| compound | case | theory | remark | result |
|---|---|---|---|---|
| C2H6 adsorbed on the amorphous SiO2 surface carrying 4.1 OH per square nanometre | 0.69 intact molecules per nm² | HSE06-D3//r²SCAN+rVV10 | the same calculation in r2SCAN+rVV10 missed its lab check; one small patch, and a learned potential made the glass; the surface is metastable, as it has a lower form | adsorbate binding energy Eb (more negative = stronger binding) -0.40 eV |
| heavily gallium-doped 3C-SiC (F-43m, doping concentration 1.8×10²¹ cm⁻³, 3.7% C-site substitution) | without spin-orbit coupling, periodic arrangement of neutral dopant atoms, undoped bulk r2SCAN cell dimensions | r²SCAN | not checked against measurements; the valence band edge is ill-defined | computed mean energy of the lowest majority-spin impurity band in the gap (above the valence band edge) 0.39 eV; computed bottom of the lowest majority-spin impurity band in the gap (above the valence band edge) -0.09 eV; computed top of the lowest majority-spin impurity band in the gap (above the valence band edge) 1.44 eV; occupation of the lowest majority-spin impurity-derived band between the VBM and CBM 100 %; share on Ga of the lowest majority-spin impurity band in the gap 32 %; share on Ga's neighbors of the lowest majority-spin impurity band in the gap 28 % |
| p(2×2)-O/Ir(111) (0.25 ML, fcc hollow) | Al atom (bonded to 2 C and Cl, and to O of the surface) of intact adsorbed AlMe2Cl, surface concentration Γ = 0.98 nm⁻² | RPBE ΔSCF on r²SCAN+rVV10 geometries | its lab check passed, but had no case like this; its calibration, in a metal, may not carry over; at best metastable, as a reacted form is lower | Al 2p3/2 core-electron binding energy (CEBE) from EF on a scale anchored to one measured line 72.67 eV |
| wurtzite gallium(III) nitride | aluminum substituting for gallium neighboring a vacancy on the gallium sublattice (Al_{Ga}–V_{Ga}), charge -2, spin 1/2, about C1 symmetry, nucleus: N with 3 Ga at 1.92 to 1.93 Å, with the most spin | r²SCAN on HSE06 geometries | in a test radical the isotropic part was over 25% off the all-electron value | isotropic part of the nitrogen-14 hyperfine tensor 60.6 MHz; ¹⁴N anisotropic hyperfine constant b (A∥ = a + 2b) 36.6 MHz |
| gallium zinc oxide (amorphous, 2 Ga per 1 Zn) | Ga atom (neighbours O at 1.86, 1.89, 1.91, 1.91 and 2.29 Å; nearest metal Ga at 2.83 Å; 4.52 Å from the defect) at an O vacancy (charge +1; the missing O was bonded to 2 Ga and 1 Zn; nearest metals Zn at 1.9 Å, Ga at 1.9 Å, Ga at 2.5 Å, Ga at 3.1 Å and Ga at 3.2 Å) | r²SCAN | a learned potential made the glass; this form is never the stable one in HSE06 | s-projected atomic spin population (PAW sphere) 0.003 electrons; p-orbital spin population in the atom's PAW sphere 0.002 electrons; l = 2 spin population in the atom's PAW augmentation sphere 0.001 electrons |
| unpassivated a-InGaZnO4 surface | reaction AlMe3 → AlMe2* + Me* (dissociative adsorption), periodic cell with a 1.16 nm² cross section | RPBE//r²SCAN+rVV10 | not checked against measurements; one patch of a glass that a learned potential made | reactant adsorption energy (negative if bound) -1.04 eV; reaction energy ΔE (separated reactants → product) -1.60 eV; reaction energy (from the separated reactants to the product, at the best site found) -2.43 eV |
| gaseous Mo(acac) | name: (acetylacetonato)molybdenum | PBE0-D3(BJ)//ωB97X-D3(BJ) | the quartet is spin-contaminated, so the true gap may differ much; a ground state's spin is unsure | electronic energy of the S = 3/2 state relative to the S = 5/2 state -0.04 eV |
| reaction Rh(acac)(cod)* + O* → Rh(cyclo[CCH2CH2CHCHCH2CH2CH])(acac)* + OH* on Rh(211) | acac: acetylacetonate, cod: 1,5-cyclooctadiene | harmonic transition-state theory on optB88-vdW//rev-vdW-DF2 | the same calculation in rev-vdW-DF2 missed its lab check on barriers | base-10 logarithm of the per-site forward rate constant in s⁻¹ at 200 °C and unit coverages 2.8; base-10 logarithm of the per-site forward rate constant in s⁻¹ at 300 °C and unit coverages 4.7; base-10 logarithm of the per-site forward rate constant in s⁻¹ at 400 °C and unit coverages 6.0; lg(k_rev/s⁻¹) at 300 °C, site-normalised, unit coverages -4.9 |
| CH3CH2OH(ads) → CH3CHOH(ads) + H(ads) on the Co(0001) surface | - | RPBE//rev-vdW-DF2 | - | transition-state energy relative to the adsorbed reactant 1.11 eV; TS energy vs. gas-phase reactant 1.17 eV |
| the reaction NH3* + O* → NH2* + OH* on Si-terminated hexagonal MoSi2(10-11) | - | rev-vdW-DF2 | this method missed its lab check; a lower minimum lies just before the saddle | transition-state energy relative to the separately adsorbed reactants 0.00 eV |
| Tl-1212 TlSr2CaCu2O7 | at the r2SCAN equilibrium geometry | PBEsol | - | ballistic-limit conductance per cross-sectional area, current crossing the (001) plane 0.0476 ×10¹⁵ S/m²; ballistic-limit conductance per cross-sectional area, current crossing the (100) plane 0.246 ×10¹⁵ S/m²; ballistic-limit conductance per cross-sectional area, current crossing the (110) plane 0.243 ×10¹⁵ S/m²; ballistic-limit conductance per cross-sectional area, current crossing the (101) plane 0.239 ×10¹⁵ S/m²; ballistic-limit conductance per cross-sectional area, current crossing the (111) plane 0.238 ×10¹⁵ S/m² |
| gaseous HfCpMe⁻ | doublet, anion of: (cyclopentadienyl)(methyl)hafnium | ωB97X-D3(BJ) | - | zero-point vibrational energy (ZPVE) 3.127 eV |
| ZnMe2 adsorbed on hydroxylated β-Ga2O3(010), with 5.8 terminal OH and 5.8 bridging OH per nm² | coverage 0.73 per nm², reacted: split into ZnCH3 (on O) and CH3 (on Ga), 1 Zn-C bond opened | rev-vdW-DF2//r²SCAN+rVV10 | not checked against measurements; other products may be lower | reactive adsorption energy relative to the gas-phase molecule (negative = exothermic) -1.06 eV |
| interstitial H near the interface of amorphous HfO2 on amorphous InGaZn4O7 | 2.7 Å into the amorphous HfO2 from interface 1, bonded to 1 O at charge +1, bonded to 1 Ga + 1 Zn at charge -1 | TASK | one site in one model; one charge is only metastable; its depth differs with its charge; the same calculation in HSE06 missed its lab check | ε(+1/-1) − E_VBM, a-InGaZn4O7 2.71 eV |
| CH3CCH adsorbed on Si-terminated MnP-type RhSi(011) (axes b < a < c) | - | RPBE//rev-vdW-DF2 | the same calculation in rev-vdW-DF2 missed its lab check on binding energies | adsorption free energy in the harmonic approximation at 200 °C and 10 Pa 0.07 eV; adsorption free energy in the harmonic approximation at 300 °C and 10 Pa 0.34 eV; adsorption free energy in the harmonic approximation at 400 °C and 10 Pa 0.61 eV |
| GeO2 with an amorphous structure | reaction Ge-O + HF → Ge-F + H-O of one molecule with one Ge-O bond, at one 1.76 Å bond picked as typical, with the attacked Ge bonded to O at 1.74, O at 1.76, O at 1.76 and O at 1.77 Å, and the leaving O to 2 Ge at an angle of 126° to the bond | r²SCAN+rVV10 | this method missed its lab check on reaction energies; a learned potential made the glass; the attacked bond doesn't fully break | reaction Gibbs energy at 25 °C and 1 bar partial pressure of each gas 0.42 eV; reaction Gibbs energy at 400 °C and 1 bar partial pressure of each gas 1.02 eV; reaction Gibbs energy at 900 °C and 1 bar partial pressure of each gas 1.79 eV |
| gaseous InCl2(dmae) | name: dichloro(2-dimethylaminoethoxo)indium | ωB97X-D3(BJ) | - | minimum bond angle θ(Cl–In–O) 118 °; θ_max(Cl–In–O) 120 °; N–In–O angle 84 ° |
| As-doped stepped Mo(321) (one dopant atom on the Mo site 0.7 Å below the surface) | - | r²SCAN+rVV10 on rescaled rev-vdW-DF2 geometries | the same calculation in rev-vdW-DF2 missed its lab check on pure metals | energy change on replacing one molybdenum atom with arsenic drawn from gaseous AsH3 less 3/2 H2, the removed atom going to solid molybdenum -2.35 eV; E_segr from a like site at 4.0 Å depth to this site (negative if exothermic) -2.20 eV |
| ligand-exchange intermediate for MoO2Cl2(g) + AlI3(g) → MoO2ClI(g) + AlClI2(g) | in the singlet state, with the new bonds and those yet to be cleaved | PBE0-D3(BJ)//ωB97X-D3(BJ) | not checked against measurements | 298 K enthalpy referenced to the isolated reactants -51.4 kJ/mol |
| Mg substituting for one W atom at a depth of 3.1 Å in W(100) | - | BEEF-vdW on rescaled rev-vdW-DF2 geometries | the same calculation in rev-vdW-DF2 missed its lab check on pure metals | ΔE_sub (Mg from Mg(s), W to W(s)) 1.24 eV; E_segr from a like site at 4.6 Å depth to this site (negative if exothermic) -0.45 eV |
| wurtzite AlN co-doped with Ca (8.33% of cation sites) and Zr (8.33% of cation sites) | (0001) layer biaxially strained by -3%, one Al40Ca4Zr4N48 quasirandom cell, no configurational averaging | r²SCAN+rVV10 | - | average Born effective charge of Al perpendicular to the c axis 2.56 e; mean Born effective charge of aluminum parallel to the c axis 2.70 e; average Born effective charge of Ca perpendicular to the c axis 2.22 e; mean Born effective charge of calcium parallel to the c axis 2.36 e; average Born effective charge of Zr perpendicular to the c axis 3.93 e; mean Born effective charge of zirconium parallel to the c axis 4.15 e |
| gas-phase reaction InMe2(O2CH) → InMe2 + O2CH | - | PBE0-D3(BJ) | - | interatomic distance from indium to the oxygen atom of the leaving ligand in the reactant 2.262 Å; total bond order to the leaving ligand (Wiberg-Mayer analysis) 0.68; total Bader charge of the departing ligand in the reactant complex -0.74 e; bond snapping energy (electronic, unrelaxed fragments) 487 kJ/mol |
| gallium zinc oxide (amorphous, 1 Ga per 1 Zn) | O atom (bonded to 2 Ga and 1 Zn at 1.81 to 2.02 Å), defect-free, melt-quenched sample 1 | r²SCAN with semicore states | such values missed their lab check; a learned potential made the glass | ¹⁷O quadrupole coupling C_Q (eQV_zz/h) 4.99 MHz |
| gaseous PtMe3 | name: trimethylplatinum | B2GP-PLYP-D3(BJ)//ωB97X-D3(BJ) | not checked against measurements | vertical ionization energy 7.34 eV; adiabatic ionization energy 6.41 eV; vertical electron affinity 1.05 eV; EA (adiabatic) 1.97 eV; VDE of the anion 2.84 eV |